Simulation summary

At the rSCAN level, ordered CdS₀.₂Se₀.₈ (R3m) shows a formation energy of -0.7 eV per atom.
At the GFN1-xTB (tight binding) level, anatase TiO2 (I41/amd) (-3% biaxial strain in the (100) plane, other dimensions held) shows a lowest optical phonon at the zone centre (negative if imaginary) of 13.66 cm⁻¹.
At the MACE-MPA-0+D3(BJ) (machine-learned potential) level, ordered In₄Ge₀.₅Si₀.₅O₈ (P1̄) shows a shear modulus (Hill average) of 43.70 GPa, a Young's modulus (Hill average) of 109.2 GPa, a Poisson's ratio (Hill average) of 0.249, a longitudinal speed of sound in a polycrystal of 4.635 km/s, a transverse speed of sound in a polycrystal of 2.679 km/s and an elastic Debye temperature of 373.0 K.
At the AM05 level, MoVN₂ (P3m1) (keeping the NbMoN₂ lattice) shows a density of states within about 0.2 eV of the Fermi level of 0.476 states/eV per atom.
At the r²SCAN+D3(BJ) level, tetragonal silver indium sulfide shows an elastic constant C33 of 71.10 GPa, an elastic constant C44 of 19.35 GPa, a Poisson's ratio (Hill average) of 0.396, a longitudinal speed of sound in a polycrystal of 4.049 km/s, a transverse speed of sound in a polycrystal of 1.683 km/s and an elastic Debye temperature of 195.9 K. Measurements on AgInS2 (I-42d) find a Debye temperature of 201 K (chalcopyrite).
According to PBE, AlPbLi₂ (P4/mmm) has an elastic constant C44 of 30.60 GPa, a Poisson's ratio (Hill average) of 0.285, a longitudinal speed of sound in a polycrystal of 3.273 km/s, a transverse speed of sound in a polycrystal of 1.794 km/s and an elastic Debye temperature of 220.6 K.
At the r2SCAN level, SnGe2Te3 (P3m1) shows a volume of 30 Å³ per atom.
At the MACE-MPA-0 (machine-learned potential) level, AuNiO2 (P63/mmc) (-3% uniaxial strain along [1-100]) shows a volume of 12 Å³ per atom.